First-principles data

Ni4GeS8 [F-43m] by PW91 => DOS within ~0.4 eV of E_F 0.646 states/eV per atom